DFT results

tantalum vanadium oxide TaVO5 (Pmn2_1), (100) slab, 5.6 Å thick film; HSEsol; E_vac − E_VBM: 7.52 eV
ZrSiC2 (P3m1), V(Si)^{×} (site 2 of 2), 32-atom host supercell; DFT-r2SCAN; average nearest-neighbor outward relaxation at the defect site: 0.466 Å; largest atomic shift in the host crystal: 0.562 Å
ZrSiO4 (zirconium silicate) (I4_1/amd), (110) slab, 4.7 Å thick film; DFT-PBE; electron affinity (EA): 3.84 eV
PtNiCuAl3 intermetallic (P4mm), Ni(Cu)^{×}, 24-atom host supercell; MS2; DOS near EF (about ±0.4 eV): 0.301 states/eV per atom
LaCl3 (P-3), Br substituting for Cl, 1 in 18; DFT-PBEsol (remark: doubtful: it includes the strain energy of another functional's geometry); substitutional energy: 0.43 eV
Bi3SbS6 (Cm); r²SCAN+D3(BJ); average distance from Sb to its 3 nearest neighbors: 2.590 Å; average distance from Bi to its 3 nearest neighbors: 2.636 Å
BiBr3 (bismuth bromide), two-dimensional (2D) nanosheet; DFT-PBE; E_vac − E_VBM: 7.28 eV
ordered ZnS0.5Se0.5(10-10) (P6_3mc), 10.3 Å thick film; PBEsol+D3(BJ) (remark: doubtful: it includes the strain energy of another functional's geometry); specific surface energy: 0.73 J/m²
ordered K0.4Na0.6Cl(100) (I4/mmm), 4.2 Å thick film; PBE+D3; electron affinity (EA): 1.71 eV
ordered SnSe1.25S0.75 (Cm), two-dimensional (2D) nanosheet, number of layers: 1; PET-OMat-S+D3(BJ) (machine-learned potential); energy of cleavage: 0.34 J/m²
GeSi13 (R3m), V(Si)^{×} (site 3 of 13), 42-atom host supercell; DFT-PBE; average nearest-neighbor outward relaxation at the defect site: -0.258 Å; largest atomic shift in the host crystal: 0.560 Å
Ti2FeS2Se2(001) (C2/m), 5.2 Å thick film; DFT-PBEsol (remark: doubtful); DOS near EF (about ±0.2 eV): 0.677 states/eV per atom
Zr2CN (P4/mmm); DFT-r2SCAN; cell volume per atom: 12.6 Å^3/atom
scandium indium oxide ScIn3O6 (R3), Hg(In) (site 2 of 3), 1 out of 12; DFT-PBEsol; a: 5.481 Å; c: 14.53 Å; ⟨d⟩ from the doped site to its 6 NNs: 2.302 Å; change in average atomic volume: 0.943 %
NiRu (P4/mmm); AM05; cell volume per atom: 11.9 Å^3/atom
NaYS2 (sodium yttrium sulfide) (R-3m), Sr(Na), 1 out of 7; DFT-r2SCAN; a: 3.970 Å; c: 20.00 Å; ⟨d⟩ from the doped site to its 6 NNs: 2.927 Å; change in average atomic volume: 0.871 %
WB (tungsten monoboride) (C2/c), V(W)^{×}, 32-atom host supercell; DFT (LDA); DOS near EF (about ±0.4 eV): 0.315 states/eV per atom
G-phase Ni16Ti6Ge7, Hf(Ti), 1 out of 6; DFT-PBEsol; substitutional energy: -0.42 eV
β-silicon nitride, V(N)^{×} (site 2 of 2), 28-atom supercell, Si-rich conditions; DFT-PBE; formation enthalpy: 3.39 eV
calcium cadmium fluoride CaCdF4 (Pmmn); PET-MAD-S 1.6 (machine-learned potential); G_VRH: 32.98 GPa; VRH-averaged elastic modulus E: 88.90 GPa; Poisson's ratio νH in the Hill approximation: 0.348; polycrystalline longitudinal sound velocity: 5.434 km/s; isotropic aggregate VS: 2.626 km/s; Debye temperature (elastic): 371.6 K
BaMn2Sb2 (I4/mmm), (101) surface, 4.2 Å film; DFT-PBEsol (remark: not the ground state); work function: 4.06 eV
IrCuAl4 intermetallic (R-3m), (11-20) slab, 6.2 Å thick film; DFT-r2SCAN; DOS near EF (about ±0.2 eV): 0.490 states/eV per atom
TaVTi2O8 (Immm); DFT-PBE; cell volume per atom: 10.9 Å^3/atom
rock salt lithium fluoride, S(F), 1 out of 16; DFT-PBEsol; a: 4.116 Å; ⟨d⟩ from the doped site to its 6 NNs: 2.273 Å; change in average atomic volume: 8.699 %